atomic sulfur incorporated interstitially just below the (111)-oriented Mo surface, 1.9 S atoms/nm², most stable site 2.15 to 4.3 Å deep / BEEF-vdW on rescaled rev-vdW-DF2 geometries (remark: the same calculation in rev-vdW-DF2 missed its lab check on pure metals; metastable, as a structure with a displaced host atom lies over 1 eV lower) / S absorption energy relative to H2S(g) − H2(g) (negative if exothermic) 3.38 eV / ΔE relative to on-surface S 5.96 eV
oxygen interstitial in the subsurface region of NiAl(100) (Al-terminated), 1.5 O atoms/nm², most stable site up to 2.15 Å deep / rev-vdW-DF2 (remark: this method missed its lab check on pure metals; the clean slab may be magnetic) / O absorption energy relative to H2O(g) − H2(g) (negative if exothermic) 0.64 eV